Simulation summary

Compound, Space group, Theory, Shear modulus μ [GPa], Elastic modulus (E) [GPa]
NaSrP, P-62m, r²SCAN, 32, 75
Li2Mg3Si2, R-3m, r²SCAN, 38, 91
arsenopyrite-type RuSbS, -, r2SCAN+rVV10, 99, 243
LaVGe3, P6_3/mmc, PBEsol, 77, 188
TiO, P-62m, PBEsol, 145, 362
Fe4Zn5, I4/mmm, r²SCAN, 50, 132
Bi2(SeO4)(TeO3)2, C2/c, r²SCAN, 22, 54
Rb3BP2, C2/c, r²SCAN, 8, 22